When AuAgBr6 (R-3) is calculated with HSE (remark: doubtful: two programs disagree under PBEsol), the volumetric mass density is 5.487 g/cm3.
We ran r²SCAN on FePt2Hg (P4/mmm) and found that its volumetric mass density is 16.84 g/cm3, its average distance from each atom to its closest neighbor is 2.692 angstrom, its unit-cell edge length a is 2.904 angstrom, its lattice parameter c is 7.562 angstrom and its ⟨dNN⟩ (Hg site, 12-fold coordination) is 2.951 angstrom.
We ran HSE on LaLuCN2O2 (P3m1) and found that its volumetric mass density is 6.129 g/cm3, its average distance from each atom to its closest neighbor is 1.814 angstrom, its unit-cell edge length a is 3.825 angstrom, its lattice parameter c is 8.253 angstrom and its ⟨dNN⟩ (Lu site, 4-fold coordination) is 2.255 angstrom.
When TaNb2N5 (Cmc21) is calculated with r²SCAN, the volumetric mass density is 7.071 g/cm3, the average distance from each atom to its closest neighbor is 1.992 angstrom, the unit-cell edge length a is 3.867 angstrom, the b is 10.29 angstrom, the lattice parameter c is 10.31 angstrom and the average bond length from Ta to its 6 closest atoms is 2.086 angstrom.
When ScSi2 (Cmcm) is calculated with r²SCAN, the volumetric mass density is 3.329 g/cm3, the average distance from each atom to its closest neighbor is 2.573 angstrom, the unit-cell edge length a is 3.749 angstrom, the b is 14.66 angstrom, the lattice parameter c is 3.670 angstrom and the ⟨dNN⟩ (Si site, 8-fold coordination) is 2.712 angstrom.
When ordered MgTe0.25Se0.75 (Pm-3m) is calculated with r²SCAN, the volumetric mass density is 4.348 g/cm3, the average distance from each atom to its closest neighbor is 2.804 angstrom, the unit-cell edge length a is 5.608 angstrom, the average bond length from Se to its 6 closest atoms is 2.804 angstrom and the average bond length from Te to its 6 closest atoms is 2.804 angstrom.
When Mo2PtCo (Pmm2) is calculated with r²SCAN, the volumetric mass density is 13.22 g/cm3, the average distance from each atom to its closest neighbor is 2.671 angstrom, the unit-cell edge length a is 2.683 angstrom, the b is 4.347 angstrom, the lattice parameter c is 4.804 angstrom and the ⟨dNN⟩ (Co site, 12-fold coordination) is 2.699 angstrom.
When MoV2B6 (P6/mmm) is calculated with r²SCAN, the volumetric mass density is 5.984 g/cm3, the average distance from each atom to its closest neighbor is 1.909 angstrom, the unit-cell edge length a is 5.231 angstrom, the lattice parameter c is 3.076 angstrom and the ⟨dNN⟩ (Mo site, 12-fold coordination) is 2.341 angstrom.
We ran GGA-PBEsol on InAl2P2Sb (P3m1) and found that its volumetric mass density is 3.984 g/cm3, its average distance from each atom to its closest neighbor is 2.471 angstrom, its unit-cell edge length a is 4.071 angstrom, its lattice parameter c is 10.23 angstrom and its ⟨dNN⟩ (In site, 4-fold coordination) is 2.658 angstrom.
When OsIr7 (Fm-3m) is calculated with r²SCAN, the volumetric mass density is 22.50 g/cm3, the average distance from each atom to its closest neighbor is 2.716 angstrom, the unit-cell edge length a is 7.683 angstrom and the ⟨dNN⟩ (Os site, 12-fold coordination) is 2.716 angstrom.
When KCN (Pnma) is calculated with HSE, the volumetric mass density is 0.909 g/cm3, the average distance from each atom to its closest neighbor is 1.715 angstrom, the unit-cell edge length a is 10.53 angstrom, the b is 5.021 angstrom, the lattice parameter c is 9.003 angstrom and the ⟨dNN⟩ (K site, 4-fold coordination) is 2.841 angstrom. In experiments on KCN (Fm-3m), the density is 1520 kg/m³, or 1.52 g/cm³ (289 K).
We ran r²SCAN on Ca2Pb3Bi2O2 (P-4m2) and found that its volumetric mass density is 8.081 g/cm3, its average distance from each atom to its closest neighbor is 2.637 angstrom, its unit-cell edge length a is 4.832 angstrom, its lattice parameter c is 10.13 angstrom and its ⟨dNN⟩ (Pb site, 2-fold coordination) is 2.479 angstrom.
We ran HSE on rock-salt InN (Fm-3m) and found that its volumetric mass density is 8.573 g/cm3, its average distance from each atom to its closest neighbor is 2.319 angstrom, its unit-cell edge length a is 4.639 angstrom and its ⟨dNN⟩ (In site, 6-fold coordination) is 2.319 angstrom. In experiments on InN (P63mc), the density is 6.88 g/cm³.
We ran r²SCAN on La5TiAl2C2 (I4/mmm) and found that its volumetric mass density is 5.301 g/cm3, its average distance from each atom to its closest neighbor is 2.639 angstrom, its unit-cell edge length a is 7.342 angstrom, its lattice parameter c is 9.534 angstrom, its average bond length from Ti to its 2 closest atoms is 2.051 angstrom and its average bond length from La to its 2 closest atoms is 2.637 angstrom.
When Ba4CaSc3Sb4 (I-42m) is calculated with GGA-PBEsol, the volumetric mass density is 5.149 g/cm3, the average distance from each atom to its closest neighbor is 3.163 angstrom, the unit-cell edge length a is 6.640 angstrom, the lattice parameter c is 17.72 angstrom, the average bond length from Ca to its 8 closest atoms is 3.208 angstrom and the average bond length from Sc to its 8 closest atoms is 3.166 angstrom.
When LaHgHfSb3 (P21/m) is calculated with r²SCAN, the volumetric mass density is 8.838 g/cm3, the average distance from each atom to its closest neighbor is 2.976 angstrom, the unit-cell edge length a is 8.283 angstrom, the b is 4.239 angstrom, the lattice parameter c is 9.737 angstrom and the lattice parameter β (conventional cell) is 103.9 deg.